According to HSE06 at r2SCAN's lattice, the (C_Si + Niᵢ) complex in c-silicon (charge 0, Cs symmetry, local vibrational mode: the 3rd highest of 3 found about its light atoms) (remark: further local modes may be missing) has a harmonic wavenumber for a supercell of 64 lattice sites with single-k-point sampling of 614 cm^-1.